crystal	symmetry	case	method	remark	result
wurtzite GaN	P63mc	Ca on Ga's site next to interstitial H, in its lowest form at each charge	HSE	a charge isn't stable at this strain; not checked against measurements	ε(+1/0) − E_VBM at -2% biaxial (001) strain -0.019 eV; ε(+1/0) − E_VBM at +2% biaxial (001) strain -0.001 eV
zincite (zinc oxide)	-	silver–vacancy defect pair (Ag_Zn–Va_O), global-minimum configuration found for each charge state	HSE	a charge isn't stable at this strain; not checked against measurements	ε(+2/+1) − E_VBM at -2% biaxial (001) strain -0.031 eV